Q: What does r2SCAN+D3(BJ) give for CS14 (R-3m) (at 0.5 GPa) (remark: without LO-TO splitting)?
A: The maximum zone-center phonon frequency (no LO-TO splitting) is 1552 1/cm.

Task: estimate the DFT-PBEsol result for LiAlTe<sub>2</sub> (lithium aluminum telluride) (No. 122) (remark: without LO-TO splitting).
Answer: maximum zone-center phonon frequency (no LO-TO splitting) 336 1/cm

Q: What does PET-OMat-S (machine-learned potential) give for V<sub>2</sub>Ni<sub>4</sub>Ge<sub>5</sub> (No. 72) (remark: without LO-TO splitting)?
A: The maximum zone-center phonon frequency (no LO-TO splitting) is 307 1/cm.

Q: What does PET-OMat-S (machine-learned potential) give for SnNiRhSc (No. 216) (remark: without LO-TO splitting)?
A: The maximum zone-center phonon frequency (no LO-TO splitting) is 231 1/cm.

Q: What does HSE06+D3(BJ) give for AgSbS<sub>16</sub>F<sub>6</sub> (No. 15) (under 1.5 GPa pressure) (remark: without LO-TO splitting)?
A: The maximum zone-center phonon frequency (no LO-TO splitting) is 661 1/cm.

Q: What does DFT-PBEsol give for KO<sub>3</sub>Br (No. 11) (remark: without LO-TO splitting)?
A: The maximum zone-center phonon frequency (no LO-TO splitting) is 795 1/cm.

Task: estimate the DFT-PBEsol result for NiCo<sub>8</sub> (No. 139) (remark: without LO-TO splitting).
Answer: maximum zone-center phonon frequency (no LO-TO splitting) 275 1/cm

Q: What does DFT-PBEsol give for ordered Ge<sub>0.5</sub>Si<sub>0.5</sub>O<sub>2</sub> (No. 65) (remark: without LO-TO splitting)?
A: The maximum zone-center phonon frequency (no LO-TO splitting) is 871 1/cm.

Task: estimate the PET-OMat-S (machine-learned potential) result for InPt<sub>5</sub>Co<sub>4</sub> (No. 123) (remark: without LO-TO splitting).
Answer: maximum zone-center phonon frequency (no LO-TO splitting) 230 1/cm

Task: estimate the PET-OMat-S (machine-learned potential) result for Hf5WCo4 (P4/mmm) (remark: without LO-TO splitting).
Answer: maximum zone-center phonon frequency (no LO-TO splitting) 185 1/cm

Q: What does MACE-MPA-0 (machine-learned potential) give for Pt<sub>6</sub>CrSb (No. 123) (remark: without LO-TO splitting)?
A: The maximum zone-center phonon frequency (no LO-TO splitting) is 196 1/cm.

Q: What does GFN1-xTB (tight binding) give for hcp copper (No. 194) (remark: without LO-TO splitting)?
A: The maximum zone-center phonon frequency (no LO-TO splitting) is 148 1/cm.

Task: estimate the DFT-PBEsol result for Hf<sub>2</sub>N<sub>2</sub>Se (No. 71) (remark: without LO-TO splitting).
Answer: maximum zone-center phonon frequency (no LO-TO splitting) 676 1/cm

Task: estimate the PET-OMat-S+D3(BJ) (machine-learned potential) result for B<sub>4</sub>P<sub>3</sub>As (No. 160) (remark: without LO-TO splitting).
Answer: maximum zone-center phonon frequency (no LO-TO splitting) 807 1/cm

Q: What does MACE-MPA-0 (machine-learned potential) give for In<sub>2</sub>Pd<sub>4</sub>Mg<sub>3</sub> (No. 164) (remark: without LO-TO splitting)?
A: The maximum zone-center phonon frequency (no LO-TO splitting) is 253 1/cm.

Task: estimate the DFT-PBEsol result for InAl5NAs5 (Pmm2) (remark: without LO-TO splitting).
Answer: maximum zone-center phonon frequency (no LO-TO splitting) 446 1/cm